compound, space group, system, method, remark, result, measured
MnAgNaTe2, Cm, under an applied pressure of 0.5 GPa, DFT-PBEsol, doubtful, mean electron mass 2.26 electron masses, -
Rh2Pu, Fd-3m, -, PET-OMat-S (machine-learned potential), -, energy of formation -0.5 eV per atom, "formation enthalpy -180 kJ/mol (298 K, Knudsen effusion mass spectrometry)"